First-principles data

1. AgNa₂O₄P (space group I-42m), (100) slab, 9.6 Å film: PBEsol surface energy 0.70 J/m²
2. AgSSb (space group Pnma), (100) slab, 12.3 Å film: r2SCAN+D3(BJ)-ATM surface energy 0.39 J/m²
3. AlAs₃In₄Sb₂ (space group Cm), (010) slab, 6.5 Å film: HSE06 (remark: doubtful: it includes the strain energy of another functional's geometry) surface energy 0.53 J/m²
4. AlCuV (space group P4/nmm), (100) slab, 7.6 Å film: PET-OMAD-S (machine-learned potential) surface energy 2.16 J/m²
5. GdIr₂Si₂ (space group I4/mmm), (100) slab, 4.0 Å film: r²SCAN (remark: not the ground state) surface energy 2.16 J/m²
6. GeZr₂ (space group I4/mmm), (100) slab, 7.8 Å film: r²SCAN surface energy 1.90 J/m²
7. ClO₂SbSr (space group P2₁/m), (110) slab, 10.5 Å film: MACE-MPA-0 (machine-learned potential) surface energy 0.32 J/m²
8. AsIn₂Sb (space group C2/m), (010) slab, 10.1 Å film: PET-OMAD-S (machine-learned potential) surface energy 0.50 J/m²
9. CoNiZr₄ (space group I422), (100) slab, 6.3 Å film: SevenNet-0 (machine-learned potential) surface energy 1.97 J/m²
10. CoCr₃ (space group Cmcm), (001) slab, 8.0 Å film: PET-OMat-S (machine-learned potential) surface energy 2.73 J/m²
11. Ga2AsBi (space group I-42d), (110) surface, 14.9 Å film: r²SCAN surface energy 0.53 J/m²
12. Rh₈W (space group I4/mmm), (110) slab, 11.4 Å film: HSE06 (remark: doubtful: it includes the strain energy of another functional's geometry) surface energy 2.50 J/m²
13. Tl3OAt (space group P63/mmc), (10-10) surface, 12.4 Å film: PBEsol surface energy 0.13 J/m²
14. Fe (space group Fm-3m), (111) surface, 7.9 Å film: PET-OMat-S (machine-learned potential) surface energy 2.50 J/m²; vs experimental value: Fe (Im-3m): mean surface energy 2 J/m²
15. Al2Si2O7 (space group P21/c), (010) surface, 9.3 Å film: HSE06 surface energy 1.12 J/m²
16. TeTi₅ (space group Cmmm), (100) slab, 8.1 Å film: LDA (remark: doubtful: it includes the strain energy of another functional's geometry) surface energy 1.68 J/m²
17. Ga3AlPAs3 (space group P3m1), (11-20) surface, 5.9 Å film: HSE06 surface energy 0.70 J/m²
18. Ru3Rh3Co2 (space group R-3m), (11-20) surface, 5.3 Å film: SevenNet-l3i5 (machine-learned potential) surface energy 2.64 J/m²
19. Si₂C (disilicon carbide) (space group I-4m2), (100) slab, 4.9 Å film: non-SCC DFTB (tight binding) surface energy 1.83 J/m²
20. MoTa₅ (space group C2/m), (100) slab, 19.6 Å film: HSE12 (remark: doubtful: it includes the strain energy of another functional's geometry) surface energy 2.65 J/m²
21. BeGeN₂ (space group Pna2₁), (100) slab, 12.9 Å film: HSE06 surface energy 2.18 J/m²
22. Ga₄Rh (space group P-42₁c), (101) slab, 7.9 Å film: PBEsol (remark: doubtful: the cells may differ in a second way, such as a distortion that only some of them made, so their differences needn't come from the stated change) surface energy 0.60 J/m²
23. PtCuAl (space group P-3m1), (11-20) surface, 4.2 Å film: PBEsol surface energy 1.61 J/m²
24. FeTa₄Zn (space group P4/mcc), (101) slab, 3.9 Å film: r²SCAN surface energy 2.65 J/m²